Calculated properties

Q: What does r2SCAN meta-GGA give for an O atom (bonded to 4 In; 2.91 Å from the defect) at interstitial H (charge -1; as a hydroxyl; nearest metals In at 2.5 Å, In at 2.6 Å, In at 2.7 Å, In at 2.8 Å and In at 2.9 Å) in amorphous-phase In₂O₃ (remark: such values missed their lab check; a learned potential made the glass; it may ionize in a larger cell; metals trap two of the electrons, and in HSE06 such forms are almost never as stable as charge +1; includes a lasting rearrangement of the glass)?
A: The quadrupole coupling C_Q of ¹⁷O is 1.67 MHz and the field-gradient asymmetry η is 0.87.